Computed values

Hf2FeRh (P4/mmm) was studied in r2SCAN meta-GGA (remark: metallic, and in good metals electrons carry most of the heat), where its bulk over shear modulus equals 2.71, its longitudinal sound speed equals 4.44 km/s, its transverse sound speed equals 2.20 km/s, its mean sound speed equals 2.47 km/s, its Debye temperature equals 290 K and its minimum lattice thermal conductivity equals 0.76 W/(m K).

Within HSE06 hybrid DFT, Rb3Bi(AsO4)2 (P-3m1) is found to have a calculated band gap of 4.04 eV.

Within r2SCAN meta-GGA, Ti5AlSb2 (I4/mcm) is found to have a reflectance (450 nm) of 42 %, a reflectance (550 nm) of 45 %, a reflectance (633 nm) of 49 % and a reflectance (650 nm) of 50 %.

Within HSE06 hybrid DFT, C28H40Cl4N2Nb (P1) is found to have a sizes of the largest moments within atomic spheres (Nb) of 0.31 μB.

Within r2SCAN meta-GGA, Sc3Pd3Ge2Si (P-62m) is found to have a quadrupole coupling size (Pd) of 47.4 MHz, a highest NQR line (Pd) of 13.5 MHz, a field gradient Vzz (Ge) of -8.73 ×10²¹ V/m², a field gradient's asymmetry (Ge) of 0.00, a quadrupole coupling size (Ge) of 41.4 MHz and a highest NQR line (Ge) of 6.89 MHz.

Within r2SCAN+rVV10, Cs2ZnCrS4 (Fddd) is found to have an electrons per atom (filled shells, Cs 5p) of 6.0, a band centre from the valence band top (filled shells, Cs 5p) of -8.18 eV, an electrons per atom (filled shells, Zn 3d) of 10, a band centre from the valence band top (filled shells, Zn 3d) of -6.59 eV, an electrons per atom (filled shells, Cr 3d) of 4.8 and a band centre from the valence band top (filled shells, Cr 3d) of -2.53 eV.

TlBi2GaO6 (R3) was studied in r2SCAN meta-GGA, where its electrons per atom (filled shells, Bi 6p) equals 1.3, its band centre from the valence band top (filled shells, Bi 6p) equals -3.36 eV, its electrons per atom (filled shells, Ga 4s) equals 0.5, its band centre from the valence band top (filled shells, Ga 4s) equals -5.58 eV, its electrons per atom (filled shells, Ga 4p) equals 0.8 and its band centre from the valence band top (filled shells, Ga 4p) equals -3.67 eV.

Within r2SCAN meta-GGA, V4N3 (I4/mmm) is found to have a Curie Weiss temperature of 8.1 K.